DFT results

| Compound | Symmetry | Functional | Result |
|---|---|---|---|
| Y2Rh3Ir2B4 | Fmmm | r2SCAN meta-GGA | density 10.16 g/cm^3; atomisation energy per atom 6.57 eV per atom; total density of states (TDOS) at E_F 0.29 per eV per atom |
| SrPtSi₃ | #107 | the RPA on formation and cohesion (on PBEsol's orbitals) | energy of formation from the elements within the RPA -0.63 eV per atom |